First-principles data

formula; symmetry; theory; result
Mg2CoGe2; C2/m; r2SCAN; "nearest neighbours (Co–Ge) 2.30 Å; nearest neighbours (Mg–Ge) 2.75 Å"
Ca4IrZn3; Pmm2; r2SCAN; energy of formation -0.32 eV/atom
cobalt ruthenium arsenide (CoRuAs6); C2/m; HSE06; calculated band gap 0.00 eV
rubidium uranium selenide (RbUSe2); P6_3/mmc; r2SCAN+rVV10; states at Fermi level with spin-orbit coupling 0.20 per eV per atom